Within RPBE, diffusive transport of zinc along the Ir(111)/TiN(111) coincidence interface (TiN terminated by Ti) (16:13 lattice match, 13.9° rotation, strains of 0.8% and 0.8% in TiN) (remark: the same calculation in r2SCAN missed its lab check; an idealized interface) is found to have an energy of substitutional Zn above the most favourable Zn configuration there of 0.00 eV.